- VReN4H4 in Pmma: an optimally tuned hybrid (PBE-based, with a spin-orbit correction) calculated excess of the least direct gap over the band gap, by the optimally tuned hybrid 0.17 eV